Computed values

- SnSi3C4 [P-43m]: GW (G0W0 from PBE) calculated E_gap 2.46 eV